Compound, Case, Theory, Remark, C_Q(¹⁷O) [MHz]
underdense amorphous InGaZnO4 of density 4.75 g/cm³, "O atom (bonded to 2 In and 1 Ga; 3.82 Å from the defect) at interstitial H (charge +1; as a hydroxyl; nearest metals Zn at 2.4 Å, Ga at 2.5 Å, Ga at 2.6 Å, In at 2.8 Å and In at 3.0 Å)", HSE06 on r2SCAN geometries, such values missed their lab check; a learned potential made the glass; includes a lasting rearrangement of the glass, 4.99